Tl4TiSnO6 (space group P21/m) / r2SCAN+U / shear elastic modulus: 13 GPa / E-modulus: 33 GPa
cubic Ca3InO4 (space group Pm-3m, #221) / r2SCAN meta-GGA / shear elastic modulus: 63 GPa / E-modulus: 161 GPa
Sc3ZrAu4 (space group Im-3m) / r2SCAN meta-GGA / shear elastic modulus: 38 GPa / E-modulus: 104 GPa
orthorhombic beryllium silicon nitride (BeSiN2) (space group Pmc2_1, #26) / r2SCAN meta-GGA / shear elastic modulus: 189 GPa / E-modulus: 450 GPa
tetragonal La3MnON4 (space group I4/mcm, #140) / r2SCAN meta-GGA / shear elastic modulus: 73 GPa / E-modulus: 189 GPa
orthorhombic NaAlSbAs3 (space group Pnma, #62) / r2SCAN+rVV10 / shear elastic modulus: 23 GPa / E-modulus: 57 GPa
orthorhombic TiRuAl2Si2 (space group F222, #22) / r2SCAN meta-GGA / shear elastic modulus: 79 GPa / E-modulus: 203 GPa
rhombohedral Gd6WO12 (space group R-3, #148) / r2SCAN meta-GGA / shear elastic modulus: 68 GPa / E-modulus: 178 GPa